Simulation summary

ScCrF$_{5}$ in C2/m
functional: DFT (PBEsol)
magnetic moment: 0.00 μB/atom